Simulation summary

- AgZrSc4 in P4/mmm, no. 123: MACE-MPA-0 (machine-learned potential) Hill shear modulus 30.07 GPa, aggregate Young's modulus Y (VRH) 75.69 GPa, elastic tensor component C11 103.7 GPa, elastic tensor component C12 12.86 GPa, elastic tensor component C13 42.40 GPa, elastic tensor component C33 68.30 GPa
- ordered PbGe2Se0.5Te2.5 in C2/m, no. 12: SevenNet-0 (machine-learned potential) Hill shear modulus 23.30 GPa, aggregate Young's modulus Y (VRH) 57.97 GPa, polycrystalline Poisson's ratio ν (Hill average) 0.244, longitudinal sound speed in the polycrystalline material 3.207 km/s, shear sound speed (polycrystalline) 1.866 km/s, Debye temperature from elastic constants 199.7 K
- Co4TaTi3 in R-3m, no. 166: PET-OMat-S (machine-learned potential) Hill shear modulus 30.26 GPa, aggregate Young's modulus Y (VRH) 85.63 GPa, elastic tensor component C11 220.9 GPa, elastic tensor component C12 113.7 GPa, elastic tensor component C13 159.5 GPa, elastic tensor component C33 214.5 GPa
- Sn3In5AuAg3 in Cm, no. 8: SevenNet-0 (machine-learned potential) Hill shear modulus 6.45 GPa, aggregate Young's modulus Y (VRH) 18.50 GPa, polycrystalline Poisson's ratio ν (Hill average) 0.434, longitudinal sound speed in the polycrystalline material 2.668 km/s, shear sound speed (polycrystalline) 0.908 km/s, Debye temperature from elastic constants 104.2 K
- AuAgRb2H6 in I4/mmm, no. 139: PET-MAD-S 1.6 (machine-learned potential) Hill shear modulus 18.34 GPa, aggregate Young's modulus Y (VRH) 41.50 GPa, elastic tensor component C11 44.97 GPa, elastic tensor component C12 4.05 GPa, elastic tensor component C13 5.64 GPa, elastic tensor component C33 48.64 GPa
- Ag3La3Si2Ge in P-62m, no. 189: PET-OMat-S (machine-learned potential) Hill shear modulus 32.29 GPa, aggregate Young's modulus Y (VRH) 83.31 GPa, elastic tensor component C11 93.08 GPa, elastic tensor component C12 37.20 GPa, elastic tensor component C13 58.53 GPa, elastic tensor component C33 114.8 GPa
- ScZnCuSe3 in Cm, no. 8: MACE-MPA-0 (machine-learned potential) Hill shear modulus 11.26 GPa, aggregate Young's modulus Y (VRH) 31.37 GPa, polycrystalline Poisson's ratio ν (Hill average) 0.393, longitudinal sound speed in the polycrystalline material 3.692 km/s, shear sound speed (polycrystalline) 1.548 km/s, Debye temperature from elastic constants 180.2 K
- ZnLiKTe2 in I-4m2, no. 119: LDA Hill shear modulus 14.14 GPa, aggregate Young's modulus Y (VRH) 36.83 GPa, elastic tensor component C11 67.94 GPa, elastic tensor component C12 11.76 GPa, elastic tensor component C13 16.94 GPa
- ordered Sr2AsCl0.5Br0.5 in P-1, no. 2: PET-MAD-S 1.6+D3(BJ) (machine-learned potential) Hill shear modulus 24.15 GPa, aggregate Young's modulus Y (VRH) 59.01 GPa, maximum phonon frequency at Γ (simulation cell) 188.2 1/cm, energy measured from that of the P2/m ordering with an unlike-pair fraction of 46% 35.35 meV/atom, polycrystalline Poisson's ratio ν (Hill average) 0.222, longitudinal sound speed in the polycrystalline material 4.041 km/s
- CoZn2 in C2/m, no. 12: PET-OMat-S (machine-learned potential) Hill shear modulus 45.68 GPa, aggregate Young's modulus Y (VRH) 120.5 GPa, maximum phonon frequency at Γ (simulation cell) 256.7 1/cm, polycrystalline Poisson's ratio ν (Hill average) 0.319, longitudinal sound speed in the polycrystalline material 4.589 km/s, shear sound speed (polycrystalline) 2.366 km/s
- CsPH in P1, no. 1: PBEsol Hill shear modulus 2.87 GPa, aggregate Young's modulus Y (VRH) 7.87 GPa, polycrystalline Poisson's ratio ν (Hill average) 0.371, longitudinal sound speed in the polycrystalline material 2.175 km/s, shear sound speed (polycrystalline) 0.985 km/s
- Hg3STe2 in Imm2, no. 44: PET-OMAD-S (machine-learned potential) Hill shear modulus 12.87 GPa, aggregate Young's modulus Y (VRH) 35.24 GPa, polycrystalline Poisson's ratio ν (Hill average) 0.368, longitudinal sound speed in the polycrystalline material 2.803 km/s, shear sound speed (polycrystalline) 1.279 km/s, Debye temperature from elastic constants 136.2 K
- AgFr2Cl6 in Fm-3m, no. 225: PET-MAD-S 1.6 (machine-learned potential) Hill shear modulus 7.50 GPa, aggregate Young's modulus Y (VRH) 20.52 GPa, elastic tensor component C11 31.83 GPa, elastic tensor component C12 23.06 GPa, elastic tensor component C44 10.74 GPa, polycrystalline Poisson's ratio ν (Hill average) 0.368
- GaTi3C in Pm-3m, no. 221: PET-OMat-S (machine-learned potential) Hill shear modulus 85.74 GPa, aggregate Young's modulus Y (VRH) 215.9 GPa, elastic tensor component C11 293.7 GPa, elastic tensor component C12 77.14 GPa, elastic tensor component C44 73.30 GPa, polycrystalline Poisson's ratio ν (Hill average) 0.259
- Mn4WTi5 in P4/mmm, no. 123, under 4 GPa pressure: MACE-MPA-0 (machine-learned potential) Hill shear modulus 53.43 GPa, aggregate Young's modulus Y (VRH) 146.5 GPa, elastic tensor component C11 284.5 GPa, elastic tensor component C12 140.2 GPa, elastic tensor component C13 136.5 GPa, elastic tensor component C33 303.6 GPa
- Cu3Au4 in I4/mmm, no. 139: PET-MAD-S 1.6 (machine-learned potential) (remark: doubtful: it relaxed to a cell whose proportions differ from the given one's by over 8%) Hill shear modulus 31.26 GPa, aggregate Young's modulus Y (VRH) 86.55 GPa, elastic tensor component C11 164.9 GPa, elastic tensor component C12 102.5 GPa, elastic tensor component C13 115.5 GPa, elastic tensor component C33 132.2 GPa
- Ag5Co4Nb in P4/mmm, no. 123: PET-OMat-S (machine-learned potential) Hill shear modulus 36.47 GPa, aggregate Young's modulus Y (VRH) 99.82 GPa, elastic tensor component C11 219.3 GPa, elastic tensor component C12 75.00 GPa, elastic tensor component C13 102.0 GPa, elastic tensor component C33 150.9 GPa
- AlNaGeSe4 in I-4, no. 82: PET-OMAD-S (machine-learned potential) Hill shear modulus 12.03 GPa, aggregate Young's modulus Y (VRH) 30.24 GPa, elastic tensor component C11 44.11 GPa, elastic tensor component C12 9.18 GPa, elastic tensor component C13 15.15 GPa, elastic tensor component C33 23.97 GPa
- SnGe12C3 in Pm, no. 6: PET-OMat-S (machine-learned potential) Hill shear modulus 40.18 GPa, aggregate Young's modulus Y (VRH) 101.6 GPa, polycrystalline Poisson's ratio ν (Hill average) 0.265, empirical-model Hv 6.067 GPa, longitudinal sound speed in the polycrystalline material 4.802 km/s, shear sound speed (polycrystalline) 2.716 km/s
- In5GaP3Sb3 in P3m1: MACE-MPA-0 (machine-learned potential) Hill shear modulus 18.75 GPa, aggregate Young's modulus Y (VRH) 49.86 GPa, elastic tensor component C11 77.57 GPa, elastic tensor component C12 34.46 GPa, elastic tensor component C13 31.65 GPa, elastic tensor component C33 88.95 GPa
- Hg3Cd3S2Te4 in P3m1, no. 156: PBEsol Hill shear modulus 13.66 GPa, aggregate Young's modulus Y (VRH) 37.23 GPa, elastic tensor component C11 63.62 GPa, elastic tensor component C12 37.97 GPa, elastic tensor component C13 31.99 GPa, elastic tensor component C33 77.01 GPa
- SrRaSTe in Cm, no. 8: PET-MAD-S 1.6 (machine-learned potential) Hill shear modulus 18.58 GPa, aggregate Young's modulus Y (VRH) 48.18 GPa, maximum phonon frequency at Γ (simulation cell) 235.8 1/cm, energy difference ΔE with respect to the R3m ordered configuration 23.54 meV/atom, polycrystalline Poisson's ratio ν (Hill average) 0.296, longitudinal sound speed in the polycrystalline material 3.461 km/s
- Co3Sr2O3S2 in Pbam, no. 55: PET-OMat-S (machine-learned potential) (remark: not the ground state) Hill shear modulus 42.75 GPa, aggregate Young's modulus Y (VRH) 108.5 GPa, polycrystalline Poisson's ratio ν (Hill average) 0.270, longitudinal sound speed in the polycrystalline material 5.140 km/s, shear sound speed (polycrystalline) 2.887 km/s, Debye temperature from elastic constants 387.6 K
- AsInS2 in R3m, no. 160: LDA (remark: doubtful: it relaxed to a cell whose proportions differ from the given one's by over 8%) Hill shear modulus 22.37 GPa, aggregate Young's modulus Y (VRH) 56.89 GPa, elastic tensor component C11 77.57 GPa, elastic tensor component C12 27.01 GPa, elastic tensor component C13 25.77 GPa